| crystal | space group | system | method | remark | result |
|---|---|---|---|---|---|
| monoclinic HfO2 | P21/c | C on O's site next to a vacancy of O, on the O site with 3 Hf neighbours at a mean 2.08 Å and the O site with 3 Hf neighbours at a mean 2.08 Å, net spin 1 μB at charge +3 and 0 μB at charge +2, in a metastable form at charge +2 | DD-r2SCAN | it has rearranged away from the named sites; one charge is never the lowest (negative U); the host also self-traps holes; such barriers missed their lab check, and real ones can be far lower | Marcus barrier height for hole trapping at the defect with charge +2 0.99 eV |
| diamond cubic Si | Fd-3m | (Te_Si + Cᵢ) complex, total magnetic moment 1 μB for q = +1 and 0 μB for q = 0 | DD-r2SCAN | such barriers missed their lab check, and real ones can be far lower | non-radiative electron-capture barrier by Marcus theory, starting from charge state +1 0.55 eV; Marcus barrier height for hole trapping at the defect with charge 0 0.65 eV |